Relaxed structures from a DFT study of atomic Si adsorbed on Mo(110) precovered with 11.4 Si per nm²

They can include metastable forms and reference structures, such as a clean host or a free molecule. Learned potentials proposed many of the starting structures, and made any amorphous part.

A slab (Mo100Si21), relaxed in rev-vdW-DF2 with the first 50 atoms held:
121
Lattice="13.6343 0 0 -4.5448 12.8545 0 0 0 22.5" pbc="T T F"
Mo 0 0 6
Mo 2.727 0 6
Mo 5.454 0 6
Mo 8.181 0 6
Mo 10.907 0 6
Mo -0.909 2.571 6
Mo 1.818 2.571 6
Mo 4.545 2.571 6
Mo 7.272 2.571 6
Mo 9.998 2.571 6
Mo -1.818 5.142 6
Mo 0.909 5.142 6
Mo 3.636 5.142 6
Mo 6.363 5.142 6
Mo 9.089 5.142 6
Mo -2.727 7.713 6
Mo 0 7.713 6
Mo 2.727 7.713 6
Mo 5.454 7.713 6
Mo 8.181 7.713 6
Mo -3.636 10.284 6
Mo -0.909 10.284 6
Mo 1.818 10.284 6
Mo 4.545 10.284 6
Mo 7.272 10.284 6
Mo 0.909 1.286 8.226
Mo 3.636 1.286 8.226
Mo 6.363 1.286 8.226
Mo 9.089 1.286 8.226
Mo 11.816 1.286 8.226
Mo 0 3.856 8.226
Mo 2.727 3.856 8.226
Mo 5.454 3.856 8.226
Mo 8.181 3.856 8.226
Mo 10.907 3.856 8.226
Mo -0.909 6.427 8.226
Mo 1.818 6.427 8.226
Mo 4.545 6.427 8.226
Mo 7.272 6.427 8.226
Mo 9.999 6.427 8.226
Mo -1.818 8.998 8.226
Mo 0.909 8.998 8.226
Mo 3.636 8.998 8.226
Mo 6.363 8.998 8.226
Mo 9.089 8.998 8.226
Mo -2.727 11.569 8.226
Mo 0 11.569 8.226
Mo 2.727 11.569 8.226
Mo 5.454 11.569 8.226
Mo 8.181 11.569 8.226
Mo 9.994 2.549 10.444
Mo 1.821 2.55 10.446
Mo 7.272 2.551 10.448
Mo 0.91 5.143 10.44
Mo 3.638 5.147 10.431
Mo 6.362 5.142 10.428
Mo 9.091 5.139 10.432
Mo -1.82 5.151 10.435
Mo -0.001 7.712 10.44
Mo 2.729 7.704 10.435
Mo 5.452 7.716 10.432
Mo 8.181 7.713 10.428
Mo 10.905 7.707 10.431
Mo -0.912 10.304 10.446
Mo 4.549 10.306 10.444
Mo 7.271 10.303 10.448
Mo 2.727 0 10.456
Mo 5.456 0.001 10.452
Mo 10.912 0.009 10.453
Mo -0.903 2.561 10.465
Mo 4.545 2.551 10.454
Mo -3.636 10.303 10.454
Mo 1.812 10.294 10.465
Mo 3.631 12.845 10.453
Mo 9.087 12.853 10.451
Mo 0.011 3.856 12.613
Mo 2.761 3.87 12.621
Mo 5.499 3.872 12.609
Mo 8.22 3.877 12.636
Mo 10.927 3.877 12.614
Mo 7.272 6.427 12.639
Mo -1.852 8.984 12.621
Mo 0.898 8.999 12.614
Mo 3.616 8.977 12.614
Mo 6.323 8.977 12.636
Mo 9.044 8.982 12.609
Mo 0.889 1.278 12.661
Mo 3.619 1.272 12.67
Mo 6.344 1.264 12.668
Mo 9.054 1.266 12.655
Mo 11.775 1.268 12.686
Mo -0.886 6.44 12.709
Mo 1.795 6.415 12.71
Mo 4.538 6.421 12.667
Mo 10.005 6.434 12.667
Mo -2.71 11.583 12.67
Mo 0.019 11.576 12.661
Mo 2.768 11.586 12.686
Mo 5.489 11.589 12.655
Mo 8.199 11.591 12.667
Si -0.67 2.344 14.674
Si 1.977 2.345 14.666
Si 4.76 2.371 14.657
Si 7.425 2.392 14.666
Si 10.065 2.42 14.657
Si 4.478 10.435 14.657
Si -1.069 10.51 14.666
Si 1.579 10.511 14.674
Si 7.119 10.463 14.666
Si 9.784 10.484 14.657
Si -1.339 4.717 14.76
Si 4.584 4.886 14.824
Si 7.134 4.907 14.808
Si 9.805 4.903 14.83
Si 7.41 7.948 14.807
Si 4.738 7.952 14.831
Si 9.959 7.969 14.824
Si 2.248 8.137 14.76
Si 2.176 4.719 14.962
Si 0.454 6.427 15.016
Si -1.267 8.136 14.963

A slab (Mo100Si21), relaxed in rev-vdW-DF2 with the first 50 atoms held:
121
Lattice="13.6343 0 0 -4.5448 12.8545 0 0 0 22.5" pbc="T T F"
Mo 0 0 6
Mo 2.727 0 6
Mo 5.454 0 6
Mo 8.181 0 6
Mo 10.907 0 6
Mo -0.909 2.571 6
Mo 1.818 2.571 6
Mo 4.545 2.571 6
Mo 7.272 2.571 6
Mo 9.998 2.571 6
Mo -1.818 5.142 6
Mo 0.909 5.142 6
Mo 3.636 5.142 6
Mo 6.363 5.142 6
Mo 9.089 5.142 6
Mo -2.727 7.713 6
Mo 0 7.713 6
Mo 2.727 7.713 6
Mo 5.454 7.713 6
Mo 8.181 7.713 6
Mo -3.636 10.284 6
Mo -0.909 10.284 6
Mo 1.818 10.284 6
Mo 4.545 10.284 6
Mo 7.272 10.284 6
Mo 0.909 1.286 8.226
Mo 3.636 1.286 8.226
Mo 6.363 1.286 8.226
Mo 9.089 1.286 8.226
Mo 11.816 1.286 8.226
Mo 0 3.856 8.226
Mo 2.727 3.856 8.226
Mo 5.454 3.856 8.226
Mo 8.181 3.856 8.226
Mo 10.907 3.856 8.226
Mo -0.909 6.427 8.226
Mo 1.818 6.427 8.226
Mo 4.545 6.427 8.226
Mo 7.272 6.427 8.226
Mo 9.999 6.427 8.226
Mo -1.818 8.998 8.226
Mo 0.909 8.998 8.226
Mo 3.636 8.998 8.226
Mo 6.363 8.998 8.226
Mo 9.089 8.998 8.226
Mo -2.727 11.569 8.226
Mo 0 11.569 8.226
Mo 2.727 11.569 8.226
Mo 5.454 11.569 8.226
Mo 8.181 11.569 8.226
Mo 1.821 2.542 10.443
Mo 9.997 2.548 10.444
Mo 7.276 2.576 10.434
Mo -1.815 5.149 10.43
Mo 0.9 5.132 10.402
Mo 3.639 5.132 10.417
Mo 6.354 5.135 10.433
Mo 9.09 5.154 10.435
Mo -0.005 7.735 10.437
Mo 2.713 7.72 10.438
Mo 5.453 7.719 10.429
Mo 8.171 7.713 10.434
Mo 10.894 7.702 10.441
Mo -3.631 10.304 10.444
Mo -0.905 10.278 10.435
Mo 0.919 12.849 10.439
Mo -1.804 12.851 10.445
Mo 0.009 0.002 10.46
Mo 10.92 0.015 10.462
Mo -0.906 2.56 10.468
Mo 4.551 2.555 10.471
Mo 1.819 10.293 10.489
Mo 4.547 10.303 10.466
Mo 7.27 10.299 10.456
Mo 3.638 12.846 10.454
Mo 6.408 1.282 12.624
Mo 0.034 3.873 12.623
Mo 2.725 3.861 12.595
Mo 8.213 3.881 12.602
Mo 10.935 3.878 12.601
Mo -0.899 6.426 12.629
Mo 1.794 6.411 12.579
Mo 4.495 6.431 12.632
Mo 7.247 6.406 12.648
Mo -1.86 8.974 12.616
Mo 3.626 8.99 12.645
Mo 9.051 8.983 12.607
Mo -0.009 11.568 12.628
Mo 3.634 1.248 12.702
Mo 0.913 1.264 12.658
Mo 9.088 1.276 12.659
Mo 11.824 1.291 12.732
Mo 5.457 3.86 12.697
Mo 9.979 6.425 12.691
Mo 0.904 8.966 12.746
Mo 6.332 8.972 12.664
Mo -2.702 11.573 12.667
Mo 2.754 11.576 12.749
Mo 5.496 11.601 12.657
Mo 8.21 11.592 12.664
Si 5.427 0.036 14.608
Si 2.022 2.463 14.637
Si -0.542 2.43 14.712
Si 10.147 2.388 14.655
Si 7.428 2.505 14.65
Si -1.2 4.915 14.682
Si 2.877 5.288 14.675
Si 2.343 7.775 14.694
Si 7.705 7.918 14.726
Si -0.997 10.346 14.656
Si 4.528 10.451 14.69
Si 7.153 10.467 14.67
Si 9.821 10.501 14.672
Si 4.786 2.409 14.789
Si 4.854 7.996 14.827
Si 10.221 8.08 14.796
Si 1.553 10.514 14.847
Si 10.068 4.792 14.908
Si 7.62 5.04 14.869
Si 5.24 5.465 14.904
Si -0.906 7.875 14.853

A slab (Mo100Si21), relaxed in rev-vdW-DF2 with the first 50 atoms held:
121
Lattice="13.6343 0 0 -4.5448 12.8545 0 0 0 22.5" pbc="T T F"
Mo 0 0 6
Mo 2.727 0 6
Mo 5.454 0 6
Mo 8.181 0 6
Mo 10.907 0 6
Mo -0.909 2.571 6
Mo 1.818 2.571 6
Mo 4.545 2.571 6
Mo 7.272 2.571 6
Mo 9.998 2.571 6
Mo -1.818 5.142 6
Mo 0.909 5.142 6
Mo 3.636 5.142 6
Mo 6.363 5.142 6
Mo 9.089 5.142 6
Mo -2.727 7.713 6
Mo 0 7.713 6
Mo 2.727 7.713 6
Mo 5.454 7.713 6
Mo 8.181 7.713 6
Mo -3.636 10.284 6
Mo -0.909 10.284 6
Mo 1.818 10.284 6
Mo 4.545 10.284 6
Mo 7.272 10.284 6
Mo 0.909 1.286 8.226
Mo 3.636 1.286 8.226
Mo 6.363 1.286 8.226
Mo 9.089 1.286 8.226
Mo 11.816 1.286 8.226
Mo 0 3.856 8.226
Mo 2.727 3.856 8.226
Mo 5.454 3.856 8.226
Mo 8.181 3.856 8.226
Mo 10.907 3.856 8.226
Mo -0.909 6.427 8.226
Mo 1.818 6.427 8.226
Mo 4.545 6.427 8.226
Mo 7.272 6.427 8.226
Mo 9.999 6.427 8.226
Mo -1.818 8.998 8.226
Mo 0.909 8.998 8.226
Mo 3.636 8.998 8.226
Mo 6.363 8.998 8.226
Mo 9.089 8.998 8.226
Mo -2.727 11.569 8.226
Mo 0 11.569 8.226
Mo 2.727 11.569 8.226
Mo 5.454 11.569 8.226
Mo 8.181 11.569 8.226
Mo 2.721 0.007 10.437
Mo 5.46 -0.001 10.446
Mo 1.818 2.547 10.45
Mo 4.546 2.548 10.446
Mo 7.28 2.542 10.447
Mo 9.995 2.548 10.446
Mo 0.908 5.126 10.415
Mo 3.652 5.137 10.427
Mo 6.369 5.142 10.415
Mo 9.094 5.147 10.432
Mo -1.817 5.15 10.421
Mo -2.727 7.708 10.437
Mo 0.011 7.734 10.437
Mo 5.45 7.709 10.445
Mo 8.179 7.721 10.43
Mo -3.64 10.307 10.44
Mo 7.272 10.302 10.444
Mo 10.911 0.014 10.461
Mo 13.629 0.009 10.452
Mo 12.727 2.563 10.467
Mo 2.718 7.719 10.455
Mo -0.89 10.285 10.464
Mo 1.818 10.289 10.494
Mo 4.544 10.299 10.457
Mo 3.633 12.839 10.46
Mo 6.355 1.258 12.64
Mo 0.023 3.895 12.637
Mo 2.778 3.864 12.623
Mo 5.521 3.857 12.593
Mo 8.226 3.881 12.625
Mo 10.928 3.879 12.608
Mo -0.881 6.429 12.615
Mo 1.834 6.359 12.588
Mo 7.279 6.42 12.629
Mo -1.88 9.002 12.605
Mo 3.635 8.987 12.633
Mo 6.33 8.978 12.646
Mo 9.055 8.994 12.617
Mo -2.735 11.614 12.639
Mo -0.03 11.615 12.614
Mo 0.878 1.291 12.666
Mo 3.609 1.283 12.677
Mo 9.063 1.267 12.673
Mo 11.793 1.288 12.698
Mo 4.547 6.389 12.703
Mo 9.998 6.433 12.683
Mo 2.759 11.552 12.737
Mo 5.5 11.598 12.651
Mo 8.193 11.599 12.666
Mo 0.897 8.941 12.873
Si 7.427 2.409 14.636
Si 2.567 7.597 14.619
Si -1.169 10.543 14.597
Si 4.827 2.295 14.654
Si 10.146 2.4 14.667
Si -0.735 2.491 14.684
Si 1.871 2.523 14.661
Si -1.352 5.017 14.677
Si 4.518 10.425 14.668
Si 7.15 10.453 14.674
Si 9.798 10.534 14.667
Si 1.336 10.878 14.693
Si 7.185 4.954 14.793
Si -1.023 7.896 14.754
Si 7.557 7.89 14.777
Si 4.964 8.03 14.824
Si 10.126 8.088 14.83
Si 4.684 4.714 14.864
Si 9.842 4.822 14.864
Si 2.267 5.031 14.873
Si 0.906 8.844 15.782

A slab (Mo100Si21), relaxed in rev-vdW-DF2 with the first 50 atoms held:
121
Lattice="13.6343 0 0 -4.5448 12.8545 0 0 0 22.5" pbc="T T F"
Mo 0 0 6
Mo 2.727 0 6
Mo 5.454 0 6
Mo 8.181 0 6
Mo 10.907 0 6
Mo -0.909 2.571 6
Mo 1.818 2.571 6
Mo 4.545 2.571 6
Mo 7.272 2.571 6
Mo 9.998 2.571 6
Mo -1.818 5.142 6
Mo 0.909 5.142 6
Mo 3.636 5.142 6
Mo 6.363 5.142 6
Mo 9.089 5.142 6
Mo -2.727 7.713 6
Mo 0 7.713 6
Mo 2.727 7.713 6
Mo 5.454 7.713 6
Mo 8.181 7.713 6
Mo -3.636 10.284 6
Mo -0.909 10.284 6
Mo 1.818 10.284 6
Mo 4.545 10.284 6
Mo 7.272 10.284 6
Mo 0.909 1.286 8.226
Mo 3.636 1.286 8.226
Mo 6.363 1.286 8.226
Mo 9.089 1.286 8.226
Mo 11.816 1.286 8.226
Mo 0 3.856 8.226
Mo 2.727 3.856 8.226
Mo 5.454 3.856 8.226
Mo 8.181 3.856 8.226
Mo 10.907 3.856 8.226
Mo -0.909 6.427 8.226
Mo 1.818 6.427 8.226
Mo 4.545 6.427 8.226
Mo 7.272 6.427 8.226
Mo 9.999 6.427 8.226
Mo -1.818 8.998 8.226
Mo 0.909 8.998 8.226
Mo 3.636 8.998 8.226
Mo 6.363 8.998 8.226
Mo 9.089 8.998 8.226
Mo -2.727 11.569 8.226
Mo 0 11.569 8.226
Mo 2.727 11.569 8.226
Mo 5.454 11.569 8.226
Mo 8.181 11.569 8.226
Mo 2.727 0 10.446
Mo 7.279 2.549 10.443
Mo 4.55 2.565 10.433
Mo 10 2.55 10.445
Mo -1.815 5.147 10.435
Mo 0.911 5.125 10.431
Mo 3.64 5.143 10.443
Mo 6.367 5.145 10.421
Mo 9.095 5.145 10.439
Mo -0.002 7.729 10.43
Mo 2.724 7.707 10.435
Mo 5.449 7.709 10.439
Mo 8.176 7.709 10.422
Mo 10.903 7.712 10.443
Mo 4.544 10.304 10.445
Mo 7.264 10.306 10.444
Mo 9.993 10.29 10.433
Mo 0.001 0 10.455
Mo 5.453 0 10.454
Mo 10.911 0.01 10.456
Mo -0.898 2.559 10.471
Mo 1.822 2.55 10.462
Mo -0.913 10.304 10.461
Mo 1.807 10.295 10.471
Mo 3.633 12.845 10.456
Mo 6.36 1.268 12.649
Mo 5.505 3.867 12.585
Mo 8.232 3.886 12.629
Mo 10.932 3.864 12.611
Mo -0.902 6.439 12.627
Mo 1.811 6.416 12.628
Mo 7.271 6.427 12.622
Mo 3.611 8.991 12.611
Mo 6.311 8.969 12.63
Mo 9.038 8.988 12.585
Mo 0.885 1.268 12.699
Mo 3.646 1.273 12.661
Mo 9.061 1.263 12.669
Mo 11.8 1.274 12.685
Mo 0.029 3.895 12.66
Mo 2.765 3.856 12.664
Mo 4.541 6.415 12.694
Mo 10.002 6.44 12.694
Mo -1.856 8.999 12.663
Mo 0.879 8.96 12.659
Mo -2.736 11.582 12.661
Mo 0.024 11.585 12.697
Mo 2.742 11.581 12.684
Mo 5.482 11.591 12.669
Mo 8.184 11.586 12.65
Si 7.404 2.425 14.642
Si 7.138 10.428 14.643
Si 2.727 0.001 14.723
Si 4.794 2.36 14.652
Si 10.118 2.394 14.672
Si -0.801 2.482 14.689
Si 1.809 2.532 14.74
Si -1.376 5.008 14.688
Si 2.276 7.853 14.69
Si -0.906 10.328 14.739
Si 1.705 10.377 14.689
Si 4.422 10.46 14.671
Si 9.752 10.494 14.652
Si 4.515 4.774 14.822
Si 7.069 4.951 14.77
Si 7.474 7.902 14.769
Si 10.028 8.08 14.823
Si 9.803 4.812 14.855
Si 2.069 5.036 14.903
Si -1.159 7.819 14.903
Si 4.735 8.041 14.854
